[r²SCAN] HfNi2Si2Y (space group P-6m2): volume = 16 Å³/atom
[r2SCAN+rVV10] GaMoSbSe5 (space group C2): formation energy = -0.5 eV/atom
[r²SCAN] K9MnGa4O10(OH)4F4 (space group C222): density = 2.89 g/cm³, energy above competing phases = 63 meV/atom, cohesive energy = 4.03 eV/atom
[r²SCAN] Al3As2CuSe2 (space group P-4m2): density = 4.22 g/cm³, energy above competing phases = 10 meV/atom, cohesive energy = 3.86 eV/atom
[r²SCAN] Ba3O12Ta4(101) surface (space group P4/mmm): surface energy = 1.3 J/m2
[r²SCAN] O6OsPb2Sc (space group R3): volume = 17 Å³/atom
[r²SCAN] Ir2Mn3RuSi3 (space group Amm2): density = 9.75 g/cm³, energy above competing phases = 32 meV/atom, cohesive energy = 5.54 eV/atom, states at Fermi level = 0.29 per eV per atom
[r²SCAN] As8Ga6PbZn (space group F-43m): shear modulus = 41 GPa, Young's modulus = 102 GPa
[r2SCAN+rVV10] Pt3Sb5Ti (space group P1): volume = 22 Å³/atom
[r²SCAN] LuNi7O12 (space group Im-3), (310) surface: surface energy = 1.7 J/m2
[r²SCAN] Hf2GeO2 (space group C2/m): density = 10.68 g/cm³, energy above competing phases = 58 meV/atom, cohesive energy = 6.96 eV/atom, states at Fermi level = 0.10 per eV per atom
[r²SCAN] CdFr2MgNd2Po6(013) surface (space group Amm2): surface energy = 0.3 J/m2
[r²SCAN] In2SrTe6W (space group P-1): volume = 36 Å³/atom
[Boltzmann equation in r2SCAN+rVV10] KCuTe (space group P63/mmc), temperature: 300: mean lattice thermal conductivity at 300 K by the Boltzmann equation in r2SCAN = 3.07 W/(m K), lattice thermal conductivity in its worst direction at 300 K by the Boltzmann equation in r2SCAN = 1.27 W/(m K), ratio of the best direction's lattice thermal conductivity to the worst's at 300 K by the Boltzmann equation in r2SCAN = 3.12, mean width of the phonons, as a share of their frequency, at 300 K by the Boltzmann equation in r2SCAN = 2.10 %, share of the lattice thermal conductivity that is tunnelling between modes at 300 K by the Boltzmann equation in r2SCAN = 2.00 %
[HSE06+D3] CmPS3 (space group P-1): largest atomic moment = 6.69 μB, magnetisation = 0.00 T, lead of parallel spins over the best other order = -6 meV per magnetic atom
[r2SCAN+rVV10] MgBeB4C4 (space group Cm): shear modulus = 124 GPa, Young's modulus = 298 GPa